Crystal	System	Method	Remark	Result
non-crystalline HfO2 with 6.7 surface OH groups per square nanometer	reaction O-H* + HfCl4 → O-HfCl3* + HCl at a full inhibitor layer of FC6H4NH2 (bound by FC6H4NH2 + OH* → C6H5NF* + H2O; 3.3 per nm²), less one molecule per cell,, 1.19 nm² cell	rev-vdW-DF2//r²SCAN+rVV10	not checked against measurements; one patch of a glass that a learned potential made	transition-state energy referenced to the reactants at infinite separation -0.73 eV; reaction barrier from the adsorbed state 1.61 eV; change in transition-state energy on inhibition, inhibited minus uninhibited, most favourable site on each surface 0.59 eV; reaction energy to the adsorbed products, relative to the separated reactants -1.06 eV; E(separated products) − E(separated reactants) -1.02 eV
amorphous SiO2 with 4.1 F per nm²	bis(cyclopentadienyl)ruthenium adsorbed, 1.45 nm² cell	transition-state theory on r²SCAN+rVV10	not checked against measurements; one patch of a glass that a learned potential made; the slab has a lower form	Ea(molecular desorption, 250 °C) in the Arrhenius rate law 0.51 eV; log10 of the pre-exponential for desorption of the adsorbed molecule without reaction, in s⁻¹, at 250 °C 16.1; log10(k_des/s⁻¹) for molecular desorption at 150 °C 10.1; log10(k_des/s⁻¹) for molecular desorption at 250 °C 11.2; log10(k_des/s⁻¹) for molecular desorption at 350 °C 12.0; log10(k_des/s⁻¹) for molecular desorption at 450 °C 12.5
clean TiN (100) facet	reaction SiH3(NSi2H6) → SiH2(NSi2H6)* + H* at a full inhibitor layer of aniline (bound by aniline → C6H6N* + ½ H2; 4.5 per nm²), 1.78 nm² cell	optB88-vdW//r²SCAN+rVV10	not checked against measurements; its electronic state is in doubt	reaction barrier from the adsorbed state 1.97 eV